Task: estimate the PBEsol result for Pb2Cd2SeTe3 (#6).
Answer: conduction-band effective mass 0.11 m_0